First-principles data

DFT (PBEsol) gives Cs2RbMg12As9 (No. 65) a directionally averaged hole effective mass (harmonic mean) of 0.901 m₀ and an energy of mixing ΔE_mix (reference states: CsMg4As3 and RbMg4As3, both in space group P4/mmm) of 0.539 meV atom⁻¹.
r2SCAN meta-GGA predicts that Ca2ZnO3 (No. 36) (remark: doubtful) has a directionally averaged hole effective mass (harmonic mean) of 2.136 m₀.
AM05 predicts that Mg2TiSiN4 (Pmn21) has a directionally averaged hole effective mass (harmonic mean) of 1.305 m₀.
DFT (PBEsol) gives Lu3ScC3 (Cc) a directionally averaged hole effective mass (harmonic mean) of 0.122 m₀, a G_H of 52.98 GPa, an E_Hill of 136.5 GPa, a maximum phonon frequency at Γ (simulation cell) of 564.9 cm⁻¹, an energy of mixing ΔE_mix (reference states: Sc4C3 and Lu4C3, both in space group I-43d) of 8.528 meV atom⁻¹ and a Poisson's ratio (Voigt–Reuss–Hill average) of 0.289.